DFT results

* Mn1 V2 [P-3m1]: GGA-PBEsol density of states within about 0.4 eV of the Fermi energy 0.818 states/eV per atom
* thortveitite-type Lu2Si2O7, (110)-oriented surface, thickness t = 15.9 Å: GGA-PBE IP 6.63 eV
* orthorhombic GeS [Pnma]: PBE0@PBE calculated VBM–CBM gap 2.26 eV; vs measured: band gap = 1.6 eV
* Co2 Rh1 Ru2 [R3m], (11-20)-oriented surface, thickness t = 7.8 Å: PET-OMat-S (machine-learned potential) E_surf 2.43 J m-2